Calculated properties

Crystal, Symmetry, Case, Theory, Remark, Result
La2AsSe, P4/mmm, -, HSEsol, -, density of states within about 0.4 eV of the Fermi level 0.301 states/eV per atom
tetragonal TiAu₂Sn, P4/mmm, "point defect Ti_Sn⁰, 32-site supercell", OFR2, -, density of states within about 0.4 eV of the Fermi level 0.781 states/eV per atom
tetragonal La₂O, P4/mmm, "point defect N_O, substituted fraction x = 1/8", r²SCAN, -, density of states within about 0.4 eV of the Fermi level 0.852 states/eV per atom
YRhAu2, P4/mmm, "neutral B interstitial, 32-atom cell", TM, doubtful, density of states within about 0.4 eV of the Fermi level 0.356 states/eV per atom
L12 CrPt₃, Pm3̄m, -, PBEsol+DMFT, -, largest lasting moment of a d shell in the paramagnet 3.347 μB; largest instantaneous moment of a d shell 3.634 μB
Ruddlesden–Popper Sr3Ti2O7, I4/mmm, "Bi substituting for Sr (12-fold site), 1 in 6", PBEsol, -, substitution energy 5.56 eV
tetragonal MnAg₃Se₄, I4̄2m, "(100)-oriented surface, 14.6 Å thick", HSE06, -, largest spin moment on one atom 3.925 μB
rhombohedral CdZn₃Sn₂O₈, R3̄m, "point defect V_Sn⁰, 28-site supercell", r2SCAN+D3(BJ), -, computed widest gap near the Fermi level 0.259 eV; computed gap between filled and empty levels 0.000 eV
MgPt6Al, P4/mmm, "neutral Pt vacancy (next to 4 Mg and 8 Pt), 32-atom cell", r²SCAN, -, density of states within about 0.4 eV of the Fermi level 0.676 states/eV per atom
MoMnFeGa, F-43m, -, PBEsol+DMFT, -, largest lasting moment of a d shell in the paramagnet 0.149 μB; largest instantaneous moment of a d shell 1.900 μB; mass enhancement of the quasiparticles 1.280
trigonal Ga₃Al₂SbN₃As₃, P31m, "(101̄0)-oriented surface, 5.1 Å thick", HSEsol, -, computed smallest direct gap 1.021 eV
tetragonal Zr₂TiZn₃, P4/mmm, "(101)-oriented surface, 12.2 Å thick", HISS, doubtful: it includes the strain energy of another functional's geometry, surface energy 2.14 J/m²
hexagonal MgCdZnSe₃, P6₃mc, "(101̄0)-oriented surface, 3.6 Å thick", r²SCAN, -, electron affinity 3.26 eV
trigonal Ta₄Nb₄CN₃, P3m1, "point defect Oᵢ⁰, 48-site supercell", TASK, -, density of states within about 0.4 eV of the Fermi level 0.381 states/eV per atom
V4AgS8, I-4m2, "(001) surface, 14.4 Å film", PBEsol, -, density of states within about 0.2 eV of the Fermi level 0.473 states/eV per atom; spin polarisation near the Fermi level 54.00 %; largest spin moment on one atom 1.224 μB
Sr5N2Se2, C2/m, -, r²SCAN, -, energy of formation -1.37 eV per atom